Computed values

Compound & Space group & Functional & Debye temperature derived from elastic moduli [K] \\
\hline
MgY2Sc & P4/mmm & optPBE-vdW & 242.9 \\
GaLiK$_{2}$P$_{2}$ & Ibam, orthorhombic & PET-OMAD-S (machine-learned potential) & 326.5 \\